crystal, space group, case, functional, result
Cu2In, C2/c, +1.2% biaxial strain in the (010) plane, CHGNet 0.3.0 (machine-learned potential), lowest q = 0 optical phonon frequency ν_opt (minus sign if imaginary) 10.60 1/cm
F3 In1 V1, Pm-3m, -, mTASK, net spin moment 0.0 Bohr magnetons per atom